Within DFT-PBEsol, the point defect F_O (4-fold site) in Cu7NaO4 [#12] (substitution level 1/8) is found to have a mean dopant–neighbour distance over the 4 closest atoms of 2.177 Å and an atomic volume change ΔΩ/Ω0 of -1.602 %.